Computed values

With transition-state theory on HSE06-D3(BJ)//r2SCAN+rVV10, we obtain for butylsilane adsorbed on a-SiO2 with a surface OH coverage of 4.1 per nm² (1.45 nm² cell) (remark: not checked against measurements; one patch of a glass that a learned potential made; the slab has a lower form) an Arrhenius E_des for intact molecular desorption at 250 °C of 0.72 eV, a log10(k_des/s⁻¹) for molecular desorption at 150 °C of 8.7, a log10(k_des/s⁻¹) for molecular desorption at 250 °C of 10.4, a log10(k_des/s⁻¹) for molecular desorption at 350 °C of 11.5 and a log10(k_des/s⁻¹) for molecular desorption at 450 °C of 12.2.

Calculations on H2 adsorbed on β-Si3N4(0001) with 6.0 OH and 6.0 NH per nm², carrying the product of O-H* + Ru(EtCp)2 → O-Ru(EtCp)* + EtCpH (1.50 nm² cell) with transition-state theory on ωB97M-V//r2SCAN+rVV10 (remark: not checked against measurements; includes a rearrangement of the surface; the slab has a lower form) yield an Arrhenius E_des for intact molecular desorption at 250 °C of 0.31 eV, a log10(k_des/s⁻¹) for molecular desorption at 150 °C of 11.4, a log10(k_des/s⁻¹) for molecular desorption at 250 °C of 12.1, a log10(k_des/s⁻¹) for molecular desorption at 350 °C of 12.6 and a log10(k_des/s⁻¹) for molecular desorption at 450 °C of 12.9.

With transition-state theory on optB88-vdW//r2SCAN+rVV10, we obtain for tetrakis(ethylmethylamido)hafnium adsorbed on a full inhibitor layer of aniline (bound by aniline → C6H6N* + ½ H2; 1.9 per nm²), less one molecule per cell, on clean Ru(0001) surface (1.57 nm² cell) (remark: not checked against measurements; with estimated vibrations) an Arrhenius E_des for intact molecular desorption at 250 °C of 2.52 eV, a log10(k_des/s⁻¹) for molecular desorption at 150 °C of -6.3, a log10(k_des/s⁻¹) for molecular desorption at 250 °C of -0.5 and a log10(k_des/s⁻¹) for molecular desorption at 350 °C of 3.4.

With transition-state theory on r2SCAN+rVV10, we obtain for Mo(C6H6)2 adsorbed on a full inhibitor layer of bis(dimethylamino)dimethylsilane (bound by SiMe2(NMe2)2 + H* → SiC4H12N* + C2H7N; 1.8 per nm²) on amorphous Al2O3 with 7.2 OH per nm² (1.11 nm² cell) (remark: not checked against measurements; a structure isn't fully relaxed; one patch of a glass that a learned potential made; the slab has a lower form; with estimated vibrations) an Arrhenius E_des for intact molecular desorption at 250 °C of 0.51 eV, a log10(A_des / s⁻¹) for molecular desorption at 250 °C of 16.4, a log10(k_des/s⁻¹) for molecular desorption at 150 °C of 10.3, a log10(k_des/s⁻¹) for molecular desorption at 250 °C of 11.5 and a log10(k_des/s⁻¹) for molecular desorption at 350 °C of 12.3.

With transition-state theory on optB88-vdW//r2SCAN+rVV10, we obtain for methanesulfonic acid adsorbed on bare W(110) (1.13 nm² cell) (remark: not checked against measurements; a lower, reacted state exists) an Arrhenius E_des for intact molecular desorption at 250 °C of 1.03 eV, a log10(k_des/s⁻¹) for molecular desorption at 150 °C of 5.0, a log10(k_des/s⁻¹) for molecular desorption at 250 °C of 7.3, a log10(k_des/s⁻¹) for molecular desorption at 350 °C of 8.9 and a log10(k_des/s⁻¹) for molecular desorption at 450 °C of 10.0.

Calculations on Mo(C6H6)2 adsorbed on clean Mo(110) surface (1.12 nm² cell) with transition-state theory on optB88-vdW//r2SCAN+rVV10 (remark: not checked against measurements; a structure isn't fully relaxed; crowded by its periodic images; the adsorbed molecule has a nearly broken bond) yield an Arrhenius E_des for intact molecular desorption at 250 °C of 3.87 eV, a log10(k_des/s⁻¹) for molecular desorption at 150 °C of -28.2, a log10(k_des/s⁻¹) for molecular desorption at 250 °C of -19.4, a log10(k_des/s⁻¹) for molecular desorption at 350 °C of -13.4 and a log10(k_des/s⁻¹) for molecular desorption at 450 °C of -9.1.

With transition-state theory on optB88-vdW//r2SCAN+rVV10, we obtain for bis(ethylcyclopentadienyl)ruthenium adsorbed on a full inhibitor layer of ethanol (bound by EtOH + OH* → C2H5O* + H2O; 5.9 per nm²) on a-HfO2 with a surface OH coverage of 6.7 per nm² (1.19 nm² cell) (remark: not checked against measurements; one patch of a glass that a learned potential made; with estimated vibrations) an Arrhenius E_des for intact molecular desorption at 250 °C of 0.96 eV, a log10(k_des/s⁻¹) for molecular desorption at 150 °C of 6.8, a log10(k_des/s⁻¹) for molecular desorption at 250 °C of 9.0 and a log10(k_des/s⁻¹) for molecular desorption at 350 °C of 10.5.

Calculations on MoCl5 adsorbed on a full inhibitor layer of butylphosphonic acid (bound by BuPO3H2 + OH* → PC4H10O3* + H2O; 4.7 per nm²), less one molecule per cell, on amorphous Ta2O5 with 4.7 OH per nm² (1.27 nm² cell) with transition-state theory on r2SCAN+rVV10 (remark: not checked against measurements; one patch of a glass that a learned potential made; the reference layer relaxed to a lower form; the slab has a lower form; with estimated vibrations) yield an Arrhenius E_des for intact molecular desorption at 400 °C of 1.13 eV, a log10(A_des / s⁻¹) for molecular desorption at 400 °C of 16.9, a log10(k_des/s⁻¹) for molecular desorption at 250 °C of 6.0, a log10(k_des/s⁻¹) for molecular desorption at 400 °C of 8.5 and a log10(k_des/s⁻¹) for molecular desorption at 550 °C of 10.0.

Calculations on bis(cyclopentadienyl)dihydridomolybdenum adsorbed on a-TiO2 with a surface OH coverage of 4.1 per nm² (1.46 nm² cell) with transition-state theory on rev-vdW-DF2//r2SCAN+rVV10 (remark: not checked against measurements; one patch of a glass that a learned potential made) yield an Arrhenius E_des for intact molecular desorption at 250 °C of 1.09 eV, a log10(k_des/s⁻¹) for molecular desorption at 150 °C of 4.3, a log10(k_des/s⁻¹) for molecular desorption at 250 °C of 6.8, a log10(k_des/s⁻¹) for molecular desorption at 350 °C of 8.5 and a log10(k_des/s⁻¹) for molecular desorption at 450 °C of 9.6.

Calculations on RuO4 adsorbed on a full inhibitor layer of 1,2,4-triazole (bound by triazole → C2H2N3* + ½ H2; 5.4 per nm²), less one molecule per cell, on bare Cu(111) (1.48 nm² cell) with transition-state theory on optB88-vdW//r2SCAN+rVV10 (remark: not checked against measurements; the inhibitors move aside, over an unknown barrier; with estimated vibrations) yield an Arrhenius E_des for intact molecular desorption at 250 °C of 2.45 eV, a log10(k_des/s⁻¹) for molecular desorption at 150 °C of -12.2, a log10(k_des/s⁻¹) for molecular desorption at 250 °C of -6.6 and a log10(k_des/s⁻¹) for molecular desorption at 350 °C of -2.8.

With transition-state theory on optB88-vdW//r2SCAN+rVV10, we obtain for MoCl5 adsorbed on a full inhibitor layer of trimethoxy(propyl)silane (bound by Si(nPr)(OMe)3 + H* → SiC5H13O2* + CH4O; 1.8 per nm²) on O-terminated TiN(111) with 1 ML O on the sites of the next N layer and H on 1/3 of the O atoms (1.62 nm² cell) (remark: not checked against measurements; each molecule is taken to wait as the bound ion; the adsorbed precursor is ionized, so this holds only at about one per cell; with estimated vibrations) an Arrhenius E_des for intact molecular desorption at 400 °C of 1.69 eV, a log10(k_des/s⁻¹) for molecular desorption at 250 °C of 0.5, a log10(k_des/s⁻¹) for molecular desorption at 400 °C of 4.2 and a log10(k_des/s⁻¹) for molecular desorption at 550 °C of 6.5.

With transition-state theory on r2SCAN+rVV10, we obtain for tris(acetylacetonato)ruthenium adsorbed on AlN(0001) slab in which three of every four top aluminum atoms carry NH2 and the fourth carries NH3 (1.00 nm² cell) (remark: not checked against measurements; crowded by its periodic images; the polar slab has an unscreened field) an Arrhenius E_des for intact molecular desorption at 250 °C of 0.79 eV, a log10(A_des / s⁻¹) for molecular desorption at 250 °C of 20.4, a log10(k_des/s⁻¹) for molecular desorption at 150 °C of 11.1 and a log10(k_des/s⁻¹) for molecular desorption at 250 °C of 12.9.

Calculations on dimethylbis(methylcyclopentadienyl)hafnium adsorbed on amorphous WO3 with 4.1 OH per nm² (a model of tungsten's native oxide) (1.46 nm² cell) with transition-state theory on rev-vdW-DF2//r2SCAN+rVV10 (remark: not checked against measurements; one patch of a glass that a learned potential made) yield an Arrhenius E_des for intact molecular desorption at 250 °C of 0.75 eV, a log10(k_des/s⁻¹) for molecular desorption at 150 °C of 8.7, a log10(k_des/s⁻¹) for molecular desorption at 250 °C of 10.5, a log10(k_des/s⁻¹) for molecular desorption at 350 °C of 11.6 and a log10(k_des/s⁻¹) for molecular desorption at 450 °C of 12.4.

Calculations on MoO2Cl2 adsorbed on OH/H-terminated Si(100)-(2×1) (one of each per dimer, all OH on the same side of the dimer row) (1.18 nm² cell) with transition-state theory on r2SCAN+rVV10 (remark: not checked against measurements) yield an Arrhenius E_des for intact molecular desorption at 250 °C of 0.84 eV, a log10(A_des / s⁻¹) for molecular desorption at 250 °C of 18.1, a log10(k_des/s⁻¹) for molecular desorption at 150 °C of 8.1, a log10(k_des/s⁻¹) for molecular desorption at 250 °C of 10.0, a log10(k_des/s⁻¹) for molecular desorption at 350 °C of 11.3 and a log10(k_des/s⁻¹) for molecular desorption at 450 °C of 12.2.